Calculated properties

[r2SCAN (Freysoldt)] defect complex of a threefold-coordinated vacancy and an adjacent tin impurity in HfO2 at Δμ(O) = −3.9 eV: first-electron trap depth = 2.06 eV, photoionization energy of the first trapped electron = 3.59 eV, U parameter of the defect centre = -0.531 eV, E_binding = 0.379 eV